Calculated properties

Formula  System  Functional  Remark  Thermochemical threshold E_th(0 K) [eV]
the gas-phase dissociative ionization e⁻ + Ru(OMe)2 → Ru(OMe)⁺ + OCH3 + 2 e⁻  -  CCSD(T)//ωB97X-D3(BJ)  not checked against measurements  10.88
Cl-loss channel forming Ti(GeH₃)Cl₂⁻ in DEA to gaseous Ti(GeH₃)Cl₃  -  B2GP-PLYP-D3(BJ)//ωB97X-D3(BJ)  not checked against measurements  2.20
the gas-phase dissociative ionization e⁻ + La(vinyl)Cl2 → LaCl2 + C2H3⁺ + 2 e⁻  -  r²SCAN-D4//ωB97X-D3(BJ)  not checked against measurements  11.95
gas-phase dissociative electron attachment e⁻ + Sn(SiMe3)Cl3 → SnCl3 + SiMe3⁻  -  B2GP-PLYP-D3(BJ)//ωB97X-D3(BJ)  not checked against measurements  2.42
gas-phase dissociative ionization e⁻ + ZrCl2(NMe2)2 → ZrCl2(NMe2)⁺ + NMe2 + 2 e⁻  -  r²SCAN-D4//ωB97X-D3(BJ)  not checked against measurements  10.37
the gas-phase dissociative electron attachment e⁻ + WOI → WO + I⁻  -  PBE0-D3(BJ)//ωB97X-D3(BJ)  not checked against measurements; a ground state's spin is unsure  0.39
gas-phase dissociative ionization e⁻ + MoO(Me-amd) → MoO + Me-amd⁺ (rearranged) + 2 e⁻  Me-amd: N,N'-dimethylacetamidinato  B2GP-PLYP-D3(BJ)//ωB97X-D3(BJ)  not checked against measurements  12.92
gas-phase dissociative ionization e⁻ + Ru(dmbd)(CO) → Ru(CO) + dmbd⁺ + 2 e⁻  dmbd: 2,3-dimethylbutadiene  r²SCAN-D4//ωB97X-D3(BJ)  not checked against measurements  10.91
dissociative ionization of gaseous SeOF₄ into SeOF₃ + F⁺ + 2 e⁻ by electron impact  -  B2GP-PLYP-D3(BJ)//ωB97X-D3(BJ)  not checked against measurements  20.36
gas-phase dissociative electron attachment e⁻ + MoEtCl → MoEt + Cl⁻  -  r²SCAN-D4//ωB97X-D3(BJ)  not checked against measurements  0.83
gas-phase dissociative electron attachment e⁻ + AlCl2(OEt) → AlCl2 + OEt⁻  -  ωB97M-V//ωB97X-D3(BJ)  not checked against measurements  3.29
e + FeF₂(CO)₄ → CO + FeF₂(CO)₃+ + 2e (dissociative ionization, gas phase)  -  PBE0-D3(BJ)//ωB97X-D3(BJ)  not checked against measurements; a ground state's spin is unsure  8.79
gas-phase dissociative ionization e⁻ + InMe(O2CH) → InMe⁺ + O2CH + 2 e⁻  -  r²SCAN-D4//ωB97X-D3(BJ)  not checked against measurements  10.20
gas-phase dissociative ionization e⁻ + Mo(O)EtCl → MoOCl⁺ + C2H5 + 2 e⁻  -  PBE0-D3(BJ)//ωB97X-D3(BJ)  not checked against measurements; a ground state's spin is unsure  10.82
e + SiF₃(SH) → SH + SiF₃+ + 2e (dissociative ionization, gas phase)  -  CCSD(T)//ωB97X-D3(BJ)  not checked against measurements  13.22
gas-phase dissociative electron attachment e⁻ + MoO2(NEt2) → MoO2⁻ + NEt2  -  r²SCAN-D4//ωB97X-D3(BJ)  not checked against measurements  1.81
gas-phase dissociative ionization e⁻ + Ru(allyl)I(CO) → Ru(allyl)I⁺ + CO + 2 e⁻  -  ωB97M-V//ωB97X-D3(BJ)  not checked against measurements; far from the other functionals; a ground state's spin is unsure  9.63
polar dissociation of an isolated WCl₃Br₂ molecule to WCl₃Br⁺ and Br⁻ by electron impact  -  B2GP-PLYP-D3(BJ)//ωB97X-D3(BJ)  not checked against measurements  6.95
gas-phase dissociative electron attachment e⁻ + Zr(vinyl)(OMe)3 → Zr(vinyl)(OMe)2 + OCH3⁻  -  r²SCAN-D4//ωB97X-D3(BJ)  not checked against measurements  3.28
polar dissociation of an isolated Mo(CO)₅(N₂) molecule to Mo(CO)₄(N₂)⁻ and CO⁺ by electron impact  -  r²SCAN-D4//ωB97X-D3(BJ)  not checked against measurements  13.53
F-loss channel forming CClI⁻ in DEA to gaseous CFClI  -  ωB97M-V//ωB97X-D3(BJ)  not checked against measurements  2.37
the gas-phase ion-pair formation e⁻ + SnMe3(SiCl3) → SnMe2(SiCl3)⁺ + CH3⁻ + e⁻  -  B2GP-PLYP-D3(BJ)//ωB97X-D3(BJ)  not checked against measurements  9.67
reaction Si(SH)₃(g) + e⁻ → Si(SH)₂⁺(g) + SH⁻(g) + e⁻  -  B2GP-PLYP-D3(BJ)//ωB97X-D3(BJ)  not checked against measurements  8.36
the gas-phase dissociative ionization e⁻ + Ti(NH2)(NMe2)2 → Ti(NH2)(NMe2)⁺ + NMe2 + 2 e⁻  -  ωB97M-V//ωB97X-D3(BJ)  not checked against measurements  9.52